Task: estimate the HSE06 with spin–orbit coupling result for Al$_x$Ga$_{1-x}$N (x = 0.625)/In$_x$Ga$_{1-x}$N (x = 0.125) on a (0001) GaN substrate (remark: this method failed a lab check: barrier for holes).
Answer: valence band discontinuity ΔE$_v$ (positive if higher in Al$_{0.625}$Ga$_{0.375}$N) -0.500 eV

Q: What does HSE06 with spin–orbit coupling give for Al0.625Ga0.375N/AlN on Al0.625Ga0.375N(10−10) (remark: this method failed a lab check: barrier for holes)?
A: The valence band discontinuity ΔE$_v$ (positive if higher in Al$_{0.625}$Ga$_{0.375}$N) is 0.370 eV.

Task: estimate the a dielectric-dependent hybrid with spin–orbit coupling result for β-Al$_{0.25}$In$_{0.25}$Ga$_{1.5}$O$_3$/β-Al$_{1.5}$In$_{0.25}$Ga$_{0.25}$O$_3$ on a (001) β-Ga$_2$O$_3$ substrate (remark: this method failed a lab check: barrier for holes).
Answer: valence band discontinuity ΔE$_v$ (positive if higher in β-Al$_{0.25}$In$_{0.25}$Ga$_{1.5}$O$_3$) 0.314 eV

Task: estimate the HSE06 with spin–orbit coupling result for Al$_x$Ga$_{1-x}$N (x = 0.875)/AlN on a (10$\bar{1}$0) AlN substrate (remark: this method failed a lab check: barrier for holes).
Answer: valence band discontinuity ΔE$_v$ (positive if higher in Al$_{0.875}$Ga$_{0.125}$N) 0.104 eV

Task: estimate the HSE06 with spin–orbit coupling result for Zn$_x$Mg$_{1-x}$Se (x = 0.9375)/In$_x$Al$_{1-x}$P (x = 0.125) on a (110) GaAs substrate.
Answer: valence band discontinuity ΔE$_v$ (positive if higher in Zn$_{0.9375}$Mg$_{0.0625}$Se) -0.248 eV, theoretical band gap of Zn$_{0.9375}$Mg$_{0.0625}$Se 2.37 eV and theoretical band gap of In$_{0.125}$Al$_{0.875}$P 2.09 eV

Task: estimate the HSE06 with spin–orbit coupling result for Al$_x$Ga$_{1-x}$N (x = 0.625)/In$_x$Al$_{1-x}$N (x = 0.125) on a (0001) AlN substrate (remark: this method failed a lab check: barrier for holes).
Answer: valence band discontinuity ΔE$_v$ (positive if higher in Al$_{0.625}$Ga$_{0.375}$N) -0.0522 eV

Q: What does a dielectric-dependent hybrid with spin–orbit coupling give for β-Al0.25In0.25Ga1.5O3/β-AlIn0.5Ga0.5O3 on β-AlIn0.5Ga0.5O3(010) (remark: this method failed a lab check: barrier for holes)?
A: The valence band discontinuity ΔE$_v$ (positive if higher in β-Al$_{0.25}$In$_{0.25}$Ga$_{1.5}$O$_3$) is 0.106 eV.

Q: What does a dielectric-dependent hybrid with spin–orbit coupling give for BiLuO$_3$/LaYO$_3$ on a (001) LaYO$_3$ substrate?
A: The valence band discontinuity ΔE$_v$ (positive if higher in BiLuO$_3$) is 0.817 eV, the theoretical band gap of BiLuO$_3$ is 3.57 eV and the theoretical band gap of LaYO$_3$ is 6.86 eV.

Q: What does a dielectric-dependent hybrid with spin–orbit coupling give for β-(Al$_x$Ga$_{1-x}$)$_2$O$_3$ (x = 0.125)/β-(Al$_x$Ga$_{1-x}$)$_2$O$_3$ (x = 0.75) on a (001) β-Al$_{0.75}$Ga$_{1.25}$O$_3$ substrate (remark: this method failed a lab check: barrier for holes)?
A: The valence band discontinuity ΔE$_v$ (positive if higher in β-Al$_{0.25}$Ga$_{1.75}$O$_3$) is 0.265 eV.

Task: estimate the HSE06 with spin–orbit coupling result for In$_{0.3125}$Ga$_{0.6875}$As$_{0.3125}$Sb$_{0.6875}$/GaSb on a (001) GaSb substrate.
Answer: valence band discontinuity ΔE$_v$ (positive if higher in In$_{0.3125}$Ga$_{0.6875}$As$_{0.3125}$Sb$_{0.6875}$) -0.100 eV and theoretical band gap of GaSb 0.589 eV

Q: What does HSE06 with spin–orbit coupling give for ZnSe/In$_x$Al$_{1-x}$P (x = 0.0625) on a (110) GaAs$_{0.34}$P$_{0.66}$ substrate?
A: The valence band discontinuity ΔE$_v$ (positive if higher in ZnSe) is 0.133 eV, the theoretical band gap of ZnSe is 2.33 eV and the theoretical band gap of In$_{0.0625}$Al$_{0.9375}$P is 2.23 eV.

Task: estimate the HSE06 with spin–orbit coupling result for Al0.625Ga0.375N/Al0.375Ga0.625N on Al0.625Ga0.375N(0001) (remark: this method failed a lab check: barrier for holes).
Answer: valence band discontinuity ΔE$_v$ (positive if higher in Al$_{0.625}$Ga$_{0.375}$N) -0.194 eV

Q: What does a dielectric-dependent hybrid with spin–orbit coupling give for CaSnO$_3$/PbTi$_x$Ge$_{1-x}$O$_3$ (x = 0.25) on a (001) GdScO$_3$ substrate?
A: The valence band discontinuity ΔE$_v$ (positive if higher in CaSnO$_3$) is -1.77 eV, the theoretical band gap of CaSnO$_3$ is 4.95 eV and the theoretical band gap of PbTi$_{0.25}$Ge$_{0.75}$O$_3$ is 2.44 eV.

Q: What does HSE06 with spin–orbit coupling give for Ge/Al$_{0.5625}$Ga$_{0.4375}$As$_{0.625}$P$_{0.375}$ on a (110) GaAs substrate?
A: The valence band discontinuity ΔE$_v$ (positive if higher in Ge) is 1.07 eV, the theoretical band gap of Ge is 0.711 eV and the theoretical band gap of Al$_{0.5625}$Ga$_{0.4375}$As$_{0.625}$P$_{0.375}$ is 1.97 eV.

Q: What does a dielectric-dependent hybrid with spin–orbit coupling give for NaSbO$_3$/AgNbO$_3$ on a (001) LSAT substrate?
A: The valence band discontinuity ΔE$_v$ (positive if higher in NaSbO$_3$) is -1.85 eV, the theoretical band gap of NaSbO$_3$ is 3.63 eV and the theoretical band gap of AgNbO$_3$ is 2.04 eV.

Task: estimate the HSE06 with spin–orbit coupling result for Zn0.9375Cd0.0625S0.25Se0.75/In0.25Al0.75P on Ge(110).
Answer: valence band discontinuity ΔE$_v$ (positive if higher in Zn$_{0.9375}$Cd$_{0.0625}$S$_{0.25}$Se$_{0.75}$) -0.307 eV, theoretical band gap of Zn$_{0.9375}$Cd$_{0.0625}$S$_{0.25}$Se$_{0.75}$ 2.33 eV and theoretical band gap of In$_{0.25}$Al$_{0.75}$P 2.15 eV